Simulation summary

- gas-phase reaction Ir(Me-amd)3 + H2O → Ir(OH)(Me-amd)2 + HMe-amd, Me-amd: N,N'-dimethylacetamidinato: ωB97M-V//PBE0-D3(BJ) (remark: not checked against measurements) Gibbs energy of reaction at 700 K and 1 bar 89 kJ/mol
- gas-phase reaction [ZnMe(OH)]2 → 2 ZnMe(OH): ωB97M-V//PBE0-D3(BJ) (remark: not checked against measurements) Gibbs energy of reaction at 700 K and 1 bar 20 kJ/mol
- gas-phase reaction W(CO)5(PF3) → W(CO)5 + PF3: ωB97M-V//PBE0-D3(BJ) (remark: this method missed its lab check) Gibbs energy of reaction at 700 K and 1 bar 58 kJ/mol